Simulation summary

## hydrolysis of the Si–Ge bond in the SiGe cluster model SiH2(GeH3)-GeH3 by H2O in aqueous solution, associative pathway in pure water, 6 extra explicit H2O
B3LYP-D4/C-PCM results
remark: this method missed its lab check; ωB97M-V's barriers for Ge and SiGe are far above those from measured etch rates
Gibbs free energy increase at 25 °C between the two points that define the ωB97M-V barrier: 114.4 kJ/mol

## aqueous cleavage of the Si-As bond of SiF3-AsH2 (a cluster model of arsenic-doped silicon) by HF, 3 additional explicit H₂O, etchant at 1 mol L⁻¹, associative reaction path
B3LYP-D4/C-PCM results
remark: this method missed its lab check
Gibbs free energy increase at 25 °C between the two points that define the ωB97M-V barrier: 52.6 kJ/mol

## combined attack of HF and H3O⁺ on a GeH2(OH)-SiH3 cluster representing SiGe with Ge–Si bond rupture in aqueous medium, direct mechanism with no adduct intermediate, 3 additional explicit waters, preformed etchant complex at 1 mol/L
B3LYP-D4/C-PCM results
remark: this method missed its lab check; ωB97M-V's barriers for Ge and SiGe are far above those from measured etch rates
Gibbs free energy increase at 25 °C between the two points that define the ωB97M-V barrier: 177.2 kJ/mol

## aqueous-phase Si–N bond cleavage of Si(OSiH3)(NH2)2–NHSiH3 (silicon oxynitride cluster) by HF2⁻ in the presence of NH4⁺, 3 additional explicit water molecules, 1 M preassociated etchant, associative pathway
B3LYP-D4/C-PCM results
remark: this method missed its lab check; probably overstates the barrier, as another protonated group would leave first; another path, with a much lower barrier, may be taken instead; ωB97M-V's Si-N barriers are far below those from measured etch rates
Gibbs free energy increase at 25 °C between the two points that define the ωB97M-V barrier: 55.2 kJ/mol

## Sn–O bond cleavage in Sn(OH)-OSnOH (a cluster model of SnO) by HCl in aqueous solution, via initial addition of the incoming ligand to the metal, 1 M etchant as a preformed complex, 3 added explicit waters
B3LYP-D4/C-PCM results
remark: this method missed its lab check; rough, as its top isn't a saddle; the metal has fewer neighbors than in many solids, so may react far more easily than its film; the metal may hold too few waters; ωB97M-V's barriers on metals are below measured ones; forms with a further bridge, which can be much lower, were left out
Gibbs free energy increase at 25 °C between the two points that define the ωB97M-V barrier: 20.8 kJ/mol

## the aqueous cleavage of the Si-N bond of SiF3-NHSiH3 (a cluster model of silicon nitride) by acid hydrolysis with H3O⁺, 4 further explicit waters, etchant at 1 mol/L, associative path
B3LYP-D4/C-PCM results
remark: this method missed its lab check; probably too high, as the hydronium must stay beside the bond; ωB97M-V's Si-N barriers are far below those from measured etch rates
Gibbs free energy increase at 25 °C between the two points that define the ωB97M-V barrier: 40.2 kJ/mol

## Ge–O bond cleavage in Ge(OH)-OGeOH (a cluster model of GeO) by H2O2 in aqueous solution with the reagent's O–O bond left intact, 3 additional explicit H₂O, etchant at 1 mol L⁻¹, associative reaction path
B3LYP-D4/C-PCM results
remark: this method missed its lab check
Gibbs free energy increase at 25 °C between the two points that define the ωB97M-V barrier: 35.7 kJ/mol

## NH3-assisted hydrolysis of the Si–C bond in Si(OSiH3)(OH)2-CH3 (a low-k organosilicate cluster model) in aqueous solution, 3 additional explicit H₂O, etchant at 1 mol L⁻¹, associative reaction path
B3LYP-D4/C-PCM results
remark: this method missed its lab check
Gibbs free energy increase at 25 °C between the two points that define the ωB97M-V barrier: 173.3 kJ/mol